First-principles data

With HSE, we obtain for the vacancy-aluminum pair (V_Ga–Al_Ga) in wurtzite gallium mononitride (net spin 3 μB at charge 0 and 2 μB at charge -1) (remark: the spin is unsure; such values missed their lab check) an emission width at 0 K (electron capture at charge 0) of 0.30 eV and an emission width at 0 K (hole capture at charge -1) of 0.35 eV.
With r²SCAN, we obtain for interstitial N in monoclinic ZrO2 (space group P21/c) (net spin 0 μB at charge -1 and 1 μB at charge -2) (remark: a lower electronic state was found; one charge is never the lowest (negative U); one vibration describes it poorly; the host also self-traps holes; such values missed their lab check) an emission width at 0 K (hole capture at charge -2) of 0.45 eV.
Calculations on the chlorine-germanium pair (Cl_i–Ge_Si) in c-elemental silicon (net spin 0 μB at charge +1 and 1 μB at charge 0) with HSE (remark: the pair isn't bound at some charges; depends on the cell's size; such values missed their lab check) yield an emission width at 0 K (hole capture at charge 0) of 0.15 eV.
With DD-r2SCAN, we obtain for a manganese dopant on a silicon site (Mn_Si) in beta-carborundum (net spin 2 μB at charge +1 and 3 μB at charge 0) (remark: such values missed their lab check) an emission width at 0 K (electron capture at charge +1) of 0.36 eV and an emission width at 0 K (hole capture at charge 0) of 0.36 eV.
Calculations on Co on Al's site in wurtzite AlN (space group P63mc) (net spin 5 μB at charge +1 and 4 μB at charge 0) with r²SCAN (remark: such values missed their lab check) yield an emission width at 0 K (electron capture at charge +1) of 0.52 eV.
Calculations on the vacancy-silicon pair (V_O–Si_Hf) in baddeleyite-type hafnium(IV) oxide (on the O site with 3 Hf neighbours at a mean 2.08 Å, net spin 0 μB at charge 0 and 1 μB at charge -1) with r²SCAN (remark: one vibration describes it poorly; the host also self-traps holes; such values missed their lab check) yield an emission width at 0 K (hole capture at charge -1) of 0.38 eV.